{"formula": "Sr3Zn3SeTeS4", "sg": "C2", "xc": "DSH", "calculated band gap [eV]": 2.4}
{"formula": "D019 WCo3", "sg": "P63/mmc", "case": "+1.2% biaxial strain in the (0001) plane", "xc": "HSE06", "calculated band gap [eV]": 0.0}
{"formula": "pyrochlore Bi2Sn2O7", "sg": "Fd-3m", "xc": "HSE06", "calculated band gap [eV]": 3.9, "expt.": "Bi2Sn2O7 (phase not stated): optical gap 2.75 eV (Tauc plot, hydrothermal powder, UV-vis diffuse reflectance)"}
{"formula": "Al2TeSe", "sg": "P-6m2", "xc": "evGW0@r2SCAN", "calculated band gap [eV]": 2.1}
{"formula": "BaCa2Sn4", "sg": "Immm", "xc": "HSE06", "calculated band gap [eV]": 0.0}
{"formula": "MnPtCu2", "sg": "P4/mmm", "case": "at 2.5 gigapascals", "xc": "PBEsol+SOC", "calculated band gap [eV]": 0.0}
{"formula": "La4HfZrO10", "sg": "Amm2", "xc": "rSCAN", "calculated band gap [eV]": 4.0}
{"formula": "Sr2LiAgIn4Sn2", "sg": "Amm2", "xc": "HSE03", "calculated band gap [eV]": 0.0}
{"formula": "MnCo7", "sg": "Fm-3m", "case": "(110) in-plane biaxial strain of -1%", "xc": "r2SCAN", "calculated band gap [eV]": 0.0}
{"formula": "TiHfMn4", "sg": "P-3m1", "xc": "PBEsol", "calculated band gap [eV]": 0.0}
{"formula": "Ta3Pt", "sg": "Cmmm", "case": "at 8 gigapascals", "xc": "r2SCAN", "calculated band gap [eV]": 0.0, "expt.": "Ta3Pt (A15, Pm-3n) at ambient pressure: band gap 0 eV (a metal, no gap)"}
{"formula": "Sc3Ga2N5", "sg": "I-4m2", "case": "(001) in-plane biaxial strain of -1.2%", "xc": "PBEsol", "calculated band gap [eV]": 1.9}
{"formula": "zirconium monotelluride (ZrTe)", "sg": "Fm-3m", "xc": "rMS-RPBEl", "calculated band gap [eV]": 0.0}
{"formula": "PbCdSTe", "sg": "R3m", "case": "at 1 gigapascals", "xc": "M06-2X", "calculated band gap [eV]": 3.1}
{"formula": "La2Rh2SiGeN2", "sg": "Imma", "case": "at 7.5 gigapascals", "xc": "PBEsol", "calculated band gap [eV]": 0.0}
{"formula": "CoW", "sg": "Pm-3m", "xc": "PBEsol+DMFT", "remark": "not the ground state", "calculated band gap [eV]": 0.0}